Compound, Symmetry, Case, Method, Remark, Result
excess oxygen atom in a-WSi2, -, "in one cell, at the highest saddle of the easiest endless path, with nearby atoms Si 1.63, W 2.09, Si 2.14 Å away", DFT (r2SCAN), a learned potential made the glass, imaginary vibrational frequency of O in the fixed host (lowest of three modes) 226 cm⁻¹; vibrational frequency of O in the fixed host (middle of three modes) 348 cm⁻¹; vibrational frequency of O in the fixed host (highest of three modes) 799 cm⁻¹
F⁻-induced Si–Si bond scission in the silicon model cluster SiH2(SiH3)–SiH3 in water, -, "1 further explicit water, etchant at 1 mol/L, associative path", PBE0-D3(BJ)/SMD//B3LYP-D4, "this method missed its lab check; with so few waters the separated reactants lie too high, so the etchant seems too reactive", "Gibbs energy of the reactant complex relative to the separated reactants (25 °C) 25.2 kJ/mol; Gibbs energy of the first transition state relative to the separated reactants (Si-F forms, 25 °C) 29.1 kJ/mol; Gibbs energy of the first intermediate relative to the separated reactants (adduct, 25 °C) 18.0 kJ/mol; Gibbs energy of the second transition state relative to the separated reactants (Si-Si breaks, 25 °C) 64.2 kJ/mol; Gibbs energy of the second intermediate relative to the separated reactants (with the bond broken and a new group on the center, 25 °C) 57.9 kJ/mol; Gibbs energy of the third intermediate relative to the separated reactants (with the bond broken and a new group on the center, 25 °C) 64.5 kJ/mol"
"hydroxylated α-Al2O3(0001), with 15.3 bridging OH per nm²", -, "C atom (in CH3O3S, which has no bond to the surface; bonded to 3 H and S) of reacted MeSO3H (split into CH3O3S (with no bond to the surface) and H (on O)), coverage 0.73 per nm²", PBEsol ΔSCF on r²SCAN+rVV10 geometries, "its lab check passed, but had no case like this; other products may be lower", "core-level C 1s binding energy (from the vacuum level of the adsorbate-free surface, calibrated to one measured line) 290.04 eV"
pristine TiN(100), -, "C atom (bonded to 3 C, and to Ti of the surface) of intact adsorbed benzaldehyde, coverage 0.86 per nm²", r²SCAN on r²SCAN+rVV10 geometries, -, "Bader charge of C (ground state) -0.09 e; Bader charge of C (with the core hole, counting its charge) -1.25 e; adsorbate's gain of Bader electrons with the core hole (which overstates the charge transfer) 0.72"
tetragonal (P42/nmc) ZrO2 with Mo on 12.5% of the cation sites and compensating vacancies on 6.25% of the cation sites, -, "stress-free, one quasi-random Zr26Mo4O64 cell", DFT-LDA, "not checked against measurements; the tetragonal cell is distorted, and is tetragonal only on average", mean optical permittivity 5.75
the reaction SiCl2I2* → SiClI2* + Cl* on Si-terminated NiSi2(111), -, -, r²SCAN+rVV10//rev-vdW-DF2, "the same calculation in rev-vdW-DF2 missed its lab check; a lower path, on which other bonds change too, may exist", activation barrier from the adsorbed reactant 1.09 eV; energy of the transition state relative to the gas-phase reactant 0.48 eV
O adatom on clean Ag(111), -, coverage 0.87 per nm², r²SCAN+rVV10, -, deformation energy of the surface 0.12 eV; interaction energy of the deformed adsorbate and surface -3.59 eV; nonlocal dispersion term of the adsorption energy -0.11 eV; zero-point energy change on adsorption 0.06 eV; highest harmonic wavenumber of the adsorbate 374 cm-1
"AlN(10-10) slab, initially bare, with F surface coverage of 6.5 atoms per square nanometre", -, "removal of one surface atom as AlF3(g), 0.93 nm² cell", r²SCAN+rVV10, "not checked against measurements; a rebuilt layer, which a real surface needn't reach; an upper bound", "removal energy (at the easiest site found, with any ligands taken from the surface) 7.57 eV"
amorphous In-Ga-Zn oxide (In:Ga:Zn = 2:1:2), -, "11 O atoms (those within 4 Å of the defect) at an O vacancy holding one H (charge +1; as H on metal; the missing O was bonded to 3 In; nearest metals In at 2.1 Å, In at 2.1 Å, In at 2.6 Å, In at 3.3 Å and Zn at 3.5 Å)", DFT (r2SCAN), "not checked against measurements; a learned potential made the glass; without the cell's charged background, about 0.2 eV higher per unit of positive charge", mean initial-state O 1s binding-energy shift (relative to the same atoms without the defect) 0.15 eV
Hf1 O4 Zr1, Pc, "carbon-vacancy pair (CO–VO), polar orthorhombic phase, Hf and Zr in alternate (001) planes, charge +3, spin 1/2, on the O site with 1 Hf and 2 Zr at a mean 2.11 Å and the O site with 2 Hf and 1 Zr at a mean 2.11 Å, about C1 symmetry, nucleus: O with 2 Hf at 2.08 to 2.22 Å and 2 Zr at 2.14 to 2.25 Å, 4.23 Å from the atom with the most spin", hybrid DFT (HSE06), -, principal ¹⁷O hyperfine value (smallest in size) -5.21 MHz; principal ¹⁷O hyperfine value (middle in size) -5.25 MHz; principal ¹⁷O hyperfine value (largest in size) -15.0 MHz; core-polarization part of the isotropic ¹⁷O hyperfine coupling 2.61 MHz
amorphous indium zinc oxide (In:Zn = 2:1 in atomic ratio) with interstitial oxygen, -, "at a site where it rests at charge 0 as a peroxide ion, with O bonded to Zn at 2.03 Å, In at 2.18 Å, Zn at 2.44 Å, and O bonded to Zn at 2.09 Å, In at 2.28 Å, In at 2.56 Å", DFT (r2SCAN), "a learned potential made the glass; not checked against measurements, and a related check on crystals missed; the RPA puts such levels lower in energy; one site in one model", transition level below conduction band (0/-2) 0.28 eV
gas-phase oxidative addition CoCp(CO) + H2O → CoHCp(OH)(CO), -, -, transition-state theory with Eckart tunneling on ωB97M-V//ωB97X-D3(BJ), "this method missed its lab check on rates; needs a change of spin, so may be far slower; may be far slower at low pressure", "log10 of the rate constant in cm³ molecule⁻¹ s⁻¹ (100 °C, singlet path, high-pressure limit) -30.0; log10 of the rate constant in cm³ molecule⁻¹ s⁻¹ (200 °C, singlet path, high-pressure limit) -26.7; log10 of the rate constant in cm³ molecule⁻¹ s⁻¹ (300 °C, singlet path, high-pressure limit) -24.5; log10 of the rate constant in cm³ molecule⁻¹ s⁻¹ (400 °C, singlet path, high-pressure limit) -22.9"
gaseous ScCl2(OMe), -, name: dichloro(methoxo)scandium, ωB97M-V without VV10//ωB97X-D3(BJ), not checked against measurements, mean static electronic polarizability 11.8 Å³
an isolated pair of neutral S and Se atoms, -, "lowest electronic state found, relative to the separate atoms", scalar-relativistic PBE0, not checked against measurements, interaction energy (0.5 Å apart) 1087.0 eV; interaction energy (0.6 Å apart) 600.8 eV; interaction energy (0.7 Å apart) 352.8 eV; interaction energy (0.8 Å apart) 221.5 eV; interaction energy (0.9 Å apart) 144.9 eV; interaction energy (1 Å apart) 95.68 eV
reaction AlH3(N(CH3)3)* → AlH3* + N(CH3)3* on Al/Ni-terminated NiAl(110) precovered with 3.7 (Cp) per nm², -, 1.64 nm² cell, RPBE//rev-vdW-DF2, "only an estimate, as no saddle converged; the clean surface's cell may differ in width; the clean surface's value is doubtful; the top lies below the separated reactants or products", "energy of the transition state less that on the clean surface, both relative to the gas 0.78 eV"
gas-phase reaction Ru(EtCp)Et(CO)2 → Ru(EtCp)Et(CO) + CO, -, -, r²SCAN-D4//PBE0-D3(BJ), this method missed its lab check, bond dissociation enthalpy at 298 K 172.5 kJ/mol
"Si0.5Ge0.5(100), with OH on each dimer's Si and H on its Ge, on alternate sides of the row", -, "band of the O-H stretch of OH bonded to Si (4 modes per cell), 1.2 nm² cell", rev-vdW-DF2, one random arrangement of the alloy, mean length of the stretching bonds 0.973 Å
Al2 Cu1, I4/mcm, "molybdenum diffusion by exchange with a vacancy, on Al's site, paired with a vacancy of Al", optB86b-vdW on r²SCAN geometries, the same calculation in r2SCAN missed its lab check, activation energy of diffusion at a fixed vacancy concentration 0.79 eV
C-type Y2O3, -, ruthenium interstitial defect (Ru_{i}), hybrid DFT (HSE06), a lower state may be missing; less sure for a partly filled d or f shell; a charge may not be stable; an unsure finite-size correction; the carriers may be the host's own; the host's gap may be too narrow; this method missed its lab check, transition level above valence band (+5/+4) 0.06 eV; transition level below conduction band (+5/+4) 5.59 eV
the gas-phase reaction TeCl(hmds) → TeCl + hmds, -, hmds: bis(trimethylsilyl)amido, PBE0-D3(BJ), -, Te-N distance to the leaving ligand in the reactant 1.989 Å; total Wiberg-Mayer bond order to the leaving ligand 0.99; relaxed force constant of the bond that breaks 315 N/m; Bader charge on the leaving ligand in the reactant -0.39 e; electronic dissociation energy to unrelaxed fragments 297 kJ/mol
gaseous SiH2(OSiMe3)⁺, -, "singlet, cation of: dihydrido(trimethylsiloxo)silicon", ωB97X-D3(BJ), -, Si-H distance (center to ligand) 1.470 Å; Si-O distance (center to ligand) 1.534 Å; H-Si-H angle (at the central atom) 121 degrees; H-Si-O angle (at the central atom) 120 degrees
the gas-phase dissociative electron attachment e⁻ + GeMeCl → GeCl + CH3⁻, -, -, PBE0-D3(BJ)//ωB97X-D3(BJ), not checked against measurements, thermochemical threshold energy at 0 K 2.73 eV
bare RuAl(110), -, "S atom (in OS; bonded to O, and to 2 Ru of the surface) of reacted SOCl2 (split into OS (on Al and Ru) and 2 × Cl (on Al and Ru)), coverage 1.00 per nm²", PBEsol ΔSCF on r²SCAN+rVV10 geometries, "its lab check passed, but had no case like this; other products may be lower", "core-level S 2p3/2 binding energy (from the Fermi level, calibrated to one measured line) 163.11 eV"
(110)-oriented CoAl with Al(CH3CH(CH2)CH3)2Cp adsorbed on its Al/Co-terminated surface, -, -, rev-vdW-DF2, -, shortest bond from adsorbate Al to surface Co 2.44 Å; shortest bond from adsorbate Al to surface Al 2.64 Å; shortest bond from adsorbate H to surface Co 1.77 Å; shortest bond from adsorbate C to surface Co 2.06 Å; shortest bond from adsorbate C to surface Al 2.21 Å; longest Al-C bond length within the adsorbate 2.21 Å